Simulation summary

| Formula | Case | Theory | Remark | Result |
|---|---|---|---|---|
| α-quartz SiO2(0001) with 9.7 geminal OH groups per nm² | etch step (*O)SiF3 + HCl(g) → *OH + SiClF3(g) (HCl breaking the last Si-O back bond; once the site has reacted with 1 HF), surface unit cell of 1.44 nm² | r2SCAN+rVV10 | - | q_TS(O) of the reacting atom (Bader) -1.55 e; q_TS(Si) of the reacting atom (Bader) 3.34 e; q_TS(Cl) of the reacting atom (Bader) -0.71 e; q_TS(H) of the reacting atom (Bader) 0.63 e |
| amorphous Al2O3 with 7.2 OH/nm² | reaction O-H* + GaMe3 → O-GaMe2* + CH4 (GaMe3 = trimethylgallium) at a full inhibitor layer of (dimethylamino)trimethylsilane (bound by SiMe3(NMe2) + H* → SiC3H9* + C2H7N; 2.7 per nm²), less one molecule per cell,, 1.11 nm² surface unit cell | r2SCAN+rVV10 | one patch of a glass that a learned potential made; the slab has a lower form | Bader atomic charge of the O atom taking part in the reaction, at the transition state -1.57 e; Bader atomic charge of the H atom taking part in the reaction, at the transition state 0.47 e; Bader atomic charge of the Ga atom taking part in the reaction, at the transition state 1.47 e; Bader atomic charge of the C atom taking part in the reaction, at the transition state -0.51 e |
| amorphous HfO2 with 6.7 OH/nm² | reaction [C5H7O2]* + Hf(MeCp)2Me(OMe) → Me* + [C5H7O2]Hf(MeCp)2(OMe)* (Hf(MeCp)2Me(OMe) = methoxo(methyl)bis(methylcyclopentadienyl)hafnium) at a full inhibitor layer of acetylacetone (enol) (bound by Hacac + OH* → C5H7O2* + H2O; 3.3 per nm²), less one molecule per cell,, 1.19 nm² surface unit cell | r2SCAN+rVV10 | one patch of a glass that a learned potential made | Bader atomic charge of the O atom taking part in the reaction, at the transition state -1.28 e; Bader atomic charge of the C atom taking part in the reaction, at the transition state -0.56 e |